DFT results

At the r²SCAN+U level, Ba1 O12 Si4 V2 in C2/m, #12 shows a B0 of 103 GPa.
At the r²SCAN level, Ir1 La1 Ru3 Sb12 in R-3, #148 shows a B0 of 106 GPa.
According to GGA-PBEsol, Ac1 In3 in Pm-3m, #221 has a B0 of 53 GPa.
At the r²SCAN+rVV10 level, Mg3(BO3)F3 in P63/m shows a B0 of 119 GPa.
According to r²SCAN, Y5Sb4Se in I4/m has a B0 of 67 GPa.
At the r²SCAN level, Bi2 O1 Se2 in P4/nmm, #129 shows a B0 of 59 GPa.
According to r²SCAN+rVV10, NdAlO3 in R-3c has a B0 of 212 GPa.
At the r²SCAN level, In1 Lu1 S2 in R-3m, #166 shows a B0 of 49 GPa.